Computed values

r2SCAN+rVV10 run on La2TeI2 (P-3m1) finished: formation energy per atom = -1.73 eV atom⁻¹